Calculations on bond scission in WF₆* giving WF₅* + F* on Si-terminated tetragonal WSi₂(112) after adsorption of an additional 14.5 Si atoms nm⁻² (simulation cell of 1.24 nm² in the surface plane) with optB88-vdW//rev-vdW-DF2 (remark: the same calculation in rev-vdW-DF2 missed its lab check on clean surfaces' barriers; the search may have missed a lower arrangement of the layer; the saddle is mainly another motion than the bond's breaking; it binds differently on the clean surface; the clean surface's value is doubtful) yield a ΔΔE_TS (covered − clean, each vs. gas phase) of 0.53 eV.
Calculations on the reaction MoHCp(CO)3* + H* → MoH(CO)3* + CpH* on Mo(110) precovered with 11.4 H per nm² (simulation cell of 1.75 nm² in the surface plane) with RPBE//rev-vdW-DF2 (remark: the barrier may be far too high, as the path may not begin at the reactant's lowest pose; the path's real top is probably higher; only an estimate, as no saddle converged; the clean surface's cell may differ in width; the clean surface's value is doubtful) yield a ΔΔE_TS (covered − clean, each vs. gas phase) of 0.89 eV.
With optB88-vdW//rev-vdW-DF2, we obtain for the reaction Rh(C2H4)2(acac)* → Rh(C2H4)(acac)* + C2H4* on Rh(111) precovered with 10.2 H per nm² (1.57 nm² cell, acac: acetylacetonate) (remark: the same calculation in rev-vdW-DF2 missed its lab check on clean surfaces' barriers; DFT didn't follow the whole path; the clean surface's value is doubtful; it binds differently on the clean surface) a ΔΔE_TS (covered − clean, each vs. gas phase) of 0.39 eV.
Calculations on the reaction H2O* + Cl* → HCl* + OH* on Ir(111) precovered with 7.8 Cl per nm² (1.03 nm² cell) with optB88-vdW//rev-vdW-DF2 (remark: the same calculation in rev-vdW-DF2 missed its lab check on clean surfaces' barriers; the barrier may be too high, as the path starts above the reactants' lowest state; the search may have missed a lower arrangement of the layer; it binds differently on the clean surface) yield a ΔΔE_TS (covered − clean, each vs. gas phase) of 0.33 eV.
Calculations on the reaction Al(C2H5)3* → Al(C2H5)2* + C2H5* on Al-terminated γ-TiAl(110) precovered with 7.3 Br per nm² (1.37 nm² cell) with rev-vdW-DF2 (remark: this method missed its lab check on clean surfaces' barriers; the layer has a lower arrangement that the search missed; the saddle has no imaginary mode on a rigid slab; the surface itself rearranges; may include a further rebuilding of the surface; the saddle is mainly another motion than the bond's breaking; the clean surface's value is doubtful; it binds differently on the clean surface) yield a ΔΔE_TS (covered − clean, each vs. gas phase) of 0.22 eV.
With RPBE//rev-vdW-DF2, we obtain for the reaction Ru(cymene)(tmm)* → Ru(tmm)* + cymene* on Ru(0001) precovered with 1.9 tmm per nm² (1.59 nm² cell, cymene: p-cymene, tmm: trimethylenemethane) (remark: DFT didn't follow the whole path; it binds differently on the clean surface; the clean surface's value is doubtful) a ΔΔE_TS (covered − clean, each vs. gas phase) of 0.84 eV.
Calculations on the reaction SiHCl3* → SiCl3* + H* on Ni/Si-terminated NiSi(111) precovered with 1.9 Me-amd per nm² (1.54 nm² cell, Me-amd: N,N'-dimethylacetamidinate) with r2SCAN+rVV10//rev-vdW-DF2 (remark: the same calculation in rev-vdW-DF2 missed its lab check on clean surfaces' barriers; the layer rearranges into a higher form than its reference, and a lower one may exist; the search may have missed a lower arrangement of the layer; the clean surface's cell may differ in width) yield a ΔΔE_TS (covered − clean, each vs. gas phase) of 0.15 eV.
Calculations on the reaction SiH2Cl2* → SiH2Cl* + Cl* on Co/Si-terminated CoSi(100) precovered with 3.4 CO per nm² (1.17 nm² cell) with rev-vdW-DF2 (remark: this method missed its lab check on clean surfaces' barriers; the barrier may be too high, as the path starts above the reactants' lowest state; the clean surface's value is doubtful) yield a ΔΔE_TS (covered − clean, each vs. gas phase) of 0.13 eV.
With RPBE//rev-vdW-DF2, we obtain for the surface reaction SiH₄* → SiH₃* + H* on silicon-terminated tetragonal MoSi₂(112) precovered with 2.4 (CH₃)₃CN/nm² (simulation cell of 1.65 nm² in the surface plane) (remark: the clean surface's cell may differ in width) a ΔΔE_TS (covered − clean, each vs. gas phase) of 0.92 eV.
With optB88-vdW//rev-vdW-DF2, we obtain for the formation of Al(CH₃)₂* and H* from AlH(CH₃)₂* on the Al/Ir-terminated IrAl(110) slab with F preadsorbed at an areal density of 9.8 nm⁻² (simulation cell of 1.02 nm² in the surface plane) (remark: the same calculation in rev-vdW-DF2 missed its lab check on clean surfaces' barriers; the layer has a lower arrangement that the search missed; the saddle has no imaginary mode on a rigid slab; the surface itself rearranges; the layer rearranges into a higher form than its reference, and a lower one may exist; the search may have missed a lower arrangement of the layer; may include a further rebuilding of the surface; the clean surface was searched harder than the layer; the clean surface's value is doubtful; it binds differently on the clean surface) a ΔΔE_TS (covered − clean, each vs. gas phase) of -1.14 eV.
Calculations on the reaction Cu(iPr-amd)* + H* → Cu* + HiPr-amd* on Al-terminated θ-CuAl2(001) precovered with 16.4 H per nm² (1.83 nm² cell, HiPr-amd: N,N'-diisopropylacetamidine, iPr-amd: N,N'-diisopropylacetamidinate) with rev-vdW-DF2 (remark: this method missed its lab check on clean surfaces' barriers; the barrier may be too high, as the path starts above the reactants' lowest state; the surface itself rearranges; the layer rearranges into a higher form than its reference, and a lower one may exist; may include a further rebuilding of the surface; the clean surface's value is doubtful; the barrier may be too low, as DFT didn't follow the whole path; the clean surface's cell may differ in width) yield a ΔΔE_TS (covered − clean, each vs. gas phase) of 1.06 eV.
With RPBE//rev-vdW-DF2, we obtain for SiH₃N(CH₃)₂* → SiH₂N(CH₃)₂* + H* on the Si-terminated NbSi₂(101̄2) surface with 7.8 CH₃/nm² preadsorbed (simulation cell of 1.53 nm² in the surface plane) (remark: the surface itself rearranges; may include a further rebuilding of the surface; getting through the layer probably has a higher barrier; it binds differently on the clean surface) a ΔΔE_TS (covered − clean, each vs. gas phase) of 1.90 eV.